{"compound": "Cl-passivated Ge(111), one Cl per top Ge, with 7.2 nm⁻² O added by adsorption", "system": "cell area 1.25 nm²", "method": "r2SCAN+rVV10", "remark": "a rebuilt layer, which a real surface needn't reach; this method missed its lab check on level shifts", "ΔV_vac relative to the unmodified surface, referenced to the bulk-like potential in the slab interior [eV]": 0.14}